DFT results

- In2GaAlN4 (space group I-42m): GGA-PBE energy relative to the I-4 order 32.66 meV/atom
- ZnGa<sub>2</sub>Te<sub>4</sub> (space group No. 39): r2SCAN+D3(BJ) (remark: doubtful: it includes the strain energy of another functional's geometry) energy relative to the I-4 order 9.259 meV/atom